Computed values

At the r2SCAN level, SnGaCa [#194] shows a reflectance (450 nm) of 58 %, a reflectance (550 nm) of 58 %, a reflectance (633 nm) of 58 % and a reflectance (650 nm) of 59 %.